First-principles data

Compound; Symmetry; Case; Method; Mean isomer shift δ with respect to InSb [mm/s]
La2Ir4InSb3; P-4m2; Sb-121 Moessbauer spectrometry; r²SCAN; 2.52
InSb3S6; Cmc21; Sb-121 Moessbauer spectrometry; r²SCAN+rVV10; -6.40
NdCuSb2; P4/nmm; 121Sb Mössbauer spectrum; r²SCAN; 0.19
Sb2S6O21; P-1; Sb-121 Moessbauer spectrometry; r²SCAN+rVV10; -10.13